Computed values

crystal, symmetry, functional, result
Ru3PdAl4, Pmmm, r2SCAN meta-GGA, ħω of the lowest plasmon 20.68 eV; width of the hyperbolic frequency range 0.00 eV
TmNi2Ge2, I4/mmm, r2SCAN meta-GGA, ħω of the lowest plasmon 16.49 eV; localised surface plasmon Q factor (−ε1/ε2) for 633 nm light 0.09